Crystal	Space group	System	Theory	Remark	Result
molybdenite (MoS2)	No. 194	Al-on-Mo substitution (AlMo)	DD-RSH-CAM	a lower state may be missing; this method missed its lab check	transition level above valence band (-1/-2) 0.89 eV; transition level below conduction band (-1/-2) 0.57 eV
an isolated pair of neutral P and Mn atoms	-	lowest electronic state found, relative to the separate atoms	scalar-relativistic ωB97M-V	not checked against measurements	interaction energy (1.8 Å apart) 0.083 eV; interaction energy (2 Å apart) -0.897 eV
ZnO(0001) (wurtzite, hydroxylated, 5.6 bridging OH/nm²)	-	surface O atom (bonded to 2 H and Zn; donating 2 H bonds to O; 0.6 Å above the adsorbate-free surface's top heavy atom) beside reacted BCl3 (split into BCl (on O) and 2 × Cl (on Zn)), at a coverage of 0.92/nm²	r²SCAN ΔSCF on r²SCAN+rVV10 geometries	its lab check passed, but had no case like this; the slab has an unscreened polarization field; other products may be lower	final-state (screening) part of the O 1s shift (relative to the substrate's own line) 1.85 eV
a single Co adatom on Cu(100) with In in a quarter of its top layer	-	-	transition-state theory on RPBE with r²SCAN+rVV10's prefactor	not checked against measurements; the adatom is metastable, as it's lower once it enters or rearranges the surface; the added element's arrangement is assumed	rate per path of hopping in the easiest direction (25 °C) 7600 s⁻¹; rate per path of hopping in the easiest direction (100 °C) 450000 s⁻¹; rate per path of hopping in the easiest direction (250 °C) 4.7e+07 s⁻¹; rate per path of hopping in the easiest direction (400 °C) 6.2e+08 s⁻¹
Al2SiO5 (amorphous)	-	reaction Si-O + HF → Si-F + H-O of one molecule with one Si-O bond, one typical bond, r(Si–O) = 1.7 Å, CN(attacked Si) = 4 O, CN(leaving O) = 2 Si + 1 Al, θ at O = 92°, 139° relative to the bond	r²SCAN+rVV10	barely checked against measurements; a learned potential made the glass; other bonds change too; probably about 0.2 eV too low, to judge by coupled cluster on molecules; the search is unsure in glasses with a metal; includes the molecule's move from another atom, where it may react more easily	activation barrier (from the molecule's lowest state beside the bond) 1.39 eV
isolated system of one neutral aluminum atom and one neutral technetium atom	-	pair energy minus the sum of the isolated-atom energies, lowest state found	scalar-relativistic Hartree-Fock	not checked against measurements	interaction energy (0.2 Å apart) 10273.4 eV; interaction energy (0.25 Å apart) 6300.5 eV; interaction energy (0.3 Å apart) 4115.1 eV; interaction energy (0.35 Å apart) 2845.2 eV; interaction energy (0.4 Å apart) 2052.5 eV; interaction energy (0.45 Å apart) 1491.8 eV
α-cristobalite SiO2(101) with 2.4 OSiMe3 and 2.4 OH per nm²	-	Cl atom (bonded to Si of the surface) of reacted BCl3 (split into CH3BCl2 (with CH3 from the slab, with no bond to the surface) and Cl (on Si)), coverage 0.61 per nm²	PBEsol ΔSCF on r²SCAN+rVV10 geometries	its lab check passed, but had no case like this; one of several forms of this termination; other products may be lower	core-level Cl 2p3/2 binding energy (from the vacuum level of the adsorbate-free surface, calibrated to one measured line) 204.39 eV
3R-InSe	-	Ru interstitial (Ru_i)	DD-RSH-CAM	a lower state may be missing; less sure for a partly filled d or f shell; this method missed its lab check	transition level above valence band (+1/0) 0.44 eV; transition level below conduction band (+1/0) 1.00 eV; transition level above valence band (0/-1) 1.24 eV; transition level below conduction band (0/-1) 0.21 eV
the gas-phase dissociative ionization e⁻ + InH(NH3) → In(NH3)⁺ + H + 2 e⁻	-	-	CCSD(T)//ωB97X-D3(BJ)	not checked against measurements	thermochemical threshold energy at 0 K 7.48 eV
gaseous WOBr2	-	-	PBE0-D3(BJ)	a ground state's spin is unsure	dipole moment 0.86 D; HOMO energy -6.78 eV; theoretical HOMO-LUMO gap 3.44 eV; zero-point energy 11.7 kJ/mol; standard entropy at 298 K 363 J/(mol K)
gas-phase reaction Cu(dmap)2 → Cu(CH3N(CH2)CH2CH(CH3)O) + Hdmap	-	Hdmap: 1-dimethylamino-2-propanol, dmap: 1-dimethylamino-2-propoxide	r²SCAN+rVV10//PBE0-D3(BJ)	the same calculation in ωB97M-V missed its lab check on main-group barriers; the saddle lies below the separated products	activation enthalpy at 298 K (one step) 180.7 kJ/mol
AlAs	F-43m	interstitial H at the antiphase boundary on (110), after sliding sideways from the ideal structure, charge +1	r2SCAN meta-GGA	not checked against measurements	segregation energy (on the lowest site in the fault, negative if bound) -1.566 eV